DFT results

orthorhombic MgCdS2 (space group Pmc2_1) was studied in HSE06, where its calculated smallest direct gap equals 3.30 eV.
tetragonal V5C2N3 (space group I4/mmm) was studied in r²SCAN, where its total magnetic moment per atom equals 0.00 μ_B/atom.
cubic RaTiS3 (space group Pm-3m) was studied in r²SCAN+rVV10, where its cell volume per atom equals 22.7 Å3/atom.
La2TeI2 (space group P-3m1) was studied in r²SCAN+rVV10, where its cell volume per atom equals 38.7 Å3/atom.
Within r²SCAN, rhombohedral HfNbN2 (space group R-3m) is found to have a density ρ of 11.10 g/cm3, a cohesive energy (E_coh) of 7.12 eV per atom and a density of states at the Fermi energy of 0.32 per eV per atom.
Within PBE, TmScPt2 (space group Fm-3m) is found to have a cell volume per atom of 19.3 Å3/atom.
Within r²SCAN+rVV10, trigonal Sb4As2Te3 (space group P-3m1) is found to have a calculated band gap of 0.00 eV.
FeTaO4 (space group P-421m) was studied in r²SCAN+rVV10, where its cell volume per atom equals 11.0 Å3/atom.
tetragonal KCuFe2S4 (space group I-4m2) was studied in r²SCAN, where its E_f equals -0.76 eV per atom.
Within r²SCAN, orthorhombic LaRhBi (space group Pnma) is found to have a cell volume per atom of 24.7 Å3/atom.
cubic Ba2MoReO6 (space group Fm-3m) was studied in r²SCAN+U, where its incompressibility equals 172 GPa.
tetragonal Hf2Ni2Al (space group P4/mbm) was studied in r²SCAN, where its E_f equals -0.59 eV per atom.